First-principles data

an adlayer of NH2 on Al-terminated D023-ZrAl3(110), 1.47 nm² cell; r2SCAN+rVV10//rev-vdW-DF2 (remark: not checked against measurements; the surface itself rearranges; may be far too high, as forms that rebuild the surface were set aside); mean formation energy per adsorbate at 12.2 per nm², against NH3(g) and H2(g): -0.70 eV; mean formation energy per adsorbate at 14.3 per nm², against NH3(g) and H2(g): -0.60 eV; mean formation energy per adsorbate at 16.3 per nm², against NH3(g) and H2(g): -0.30 eV
BH on Ir(100), supercell area of 1.19 nm²; rev-vdW-DF2 (remark: at best metastable in rev-vdW-DF2); mean formation energy per adsorbate at 23.5 per nm², against BH3(g) and H2(g): -1.60 eV
adlayer of C2H5 on the Al-terminated (10-11) surface of Ni2Al3, supercell area of 1.21 nm²; optB88-vdW//rev-vdW-DF2 (remark: not checked against measurements; a forced packing, past saturation); mean formation energy per adsorbate at 9.1 per nm², against CH4(g) and H2(g): 1.35 eV; mean formation energy per adsorbate at 9.9 per nm², against CH4(g) and H2(g): 1.60 eV
atomic N adlayer on Rh(100), supercell area of 1.16 nm²; r2SCAN+rVV10//rev-vdW-DF2 (remark: the surface itself rearranges); adlayer formation energy per adsorbate at 8.6/nm², with gas-phase N2 as the reference state: -0.38 eV; adlayer formation energy per adsorbate at 10.3/nm², with gas-phase N2 as the reference state: -0.13 eV; adlayer formation energy per adsorbate at 12.0/nm², with gas-phase N2 as the reference state: 0.08 eV; adlayer formation energy per adsorbate at 13.8/nm², with gas-phase N2 as the reference state: 0.21 eV
atomic chlorine adlayer on the θ-CuAl2(101) surface with Al/Cu termination, supercell area of 1.41 nm²; RPBE//rev-vdW-DF2 (remark: not checked against measurements; the surface itself rearranges); adlayer formation energy per adsorbate at 7.1/nm², with gas-phase Cl2 as the reference state: -1.87 eV; adlayer formation energy per adsorbate at 8.5/nm², with gas-phase Cl2 as the reference state: -1.76 eV; adlayer formation energy per adsorbate at 9.9/nm², with gas-phase Cl2 as the reference state: -1.66 eV
adlayer of Cp on Al/Cu-terminated η2-CuAl(001) (axes b < c < a), supercell area of 1.23 nm²; RPBE//rev-vdW-DF2 (remark: not checked against measurements); mean formation energy per adsorbate at 5.7 per nm², against CH4(g) and H2(g): 7.69 eV